| Crystal | Space group | Case | Method | Harmonic wavenumber [cm-1] |
|---|---|---|---|---|
| HfO2 | Pca21 | Ti on Hf's site next to interstitial H, charge -2, C1 symmetry, local vibrational mode: the 2nd highest of 3 | PBEsol at r2SCAN's lattice | 1349 |